HSE06 run on cubic C (Fd-3m), Ag_C, charge +2, spin 1/2, about C3v symmetry, nucleus: C with 4 C at 1.52 to 1.54 Å, 5.45 Å from the atom with the most spin, mean of 3 alike finished: isotropic ¹³C hyperfine coupling constant = 5.58 MHz, dipolar ¹³C hyperfine coupling constant T (A∥ = a_iso + 2T) = 0.98 MHz, net spin within the atom's Voronoi cell = 0.007 electrons, s contribution to the site's PAW-sphere spin magnetisation = 0.001 electrons, p-orbital spin population in the atom's PAW sphere = 0.004 electrons